O-site N near the a-HfO₂/a-In₃GaZn₂O₈ interface, 0.5 Å into the amorphous In3GaZn2O8 from interface 1, at a site bonded to 1 Ga + 1 Hf + 1 Zn; HISS (remark: one site in one model; shallow levels aren't counted; includes a wider rearrangement of the stack; a more oxidized form may be more stable); stable charge with the Fermi level at the VBM of amorphous In3GaZn2O8: 5 e; stable charge with the Fermi level at the CBM of amorphous In3GaZn2O8: -1 e